1. amorphous HfO2 with 6.7 OH per nm², reaction RuCpEt(CO)2 → Ru(C5H5)(CO)2* + Et* (RuCpEt(CO)2 = dicarbonyl(cyclopentadienyl)(ethyl)ruthenium), 1.19 nm² cell, gas at 10 Pa: transition-state theory on HSE06-D3(BJ)//r2SCAN+rVV10 (remark: r2SCAN+rVV10 missed its lab check on sticking probabilities; a lower path may exist; a structure isn't fully relaxed; one patch of a glass that a learned potential made; the saddle may be that of another motion; with estimated vibrations) log10 of the rate constant of the reaction from the adsorbed state in s⁻¹ (250 °C) -13.1
2. gas-phase reaction InH2(OMe) → InH + MeOH: ωB97M(2)//PBE0-D3(BJ) (remark: not checked against measurements) reaction enthalpy at 298 K 41.7 kJ/mol
3. C2H4/amorphous SiO2 adsorption system, dried surface with strained, exposed silicon and 1.4 free OH per nm², coverage 0.69 × 10¹⁴ cm⁻², molecular state: HSE06-D3//r2SCAN+rVV10 (remark: the same calculation in r2SCAN+rVV10 missed its lab check; one small patch, and a learned potential made the glass; the surface is metastable, as it has a lower form; at best metastable, as a reacted form is lower in r2SCAN+rVV10) adsorption energy (negative if bound) -0.47 eV
4. clean beta-phase Si3N4(0001) substrate after SiCl4 adsorption, coverage 0.67 × 10¹⁴ cm⁻², molecular state: RPBE-D3//r2SCAN+rVV10 (remark: not checked against measurements; the surface is metastable, as it has a lower form; at best metastable, as a reacted form is lower in r2SCAN+rVV10) adsorption energy (negative if bound) -2.29 eV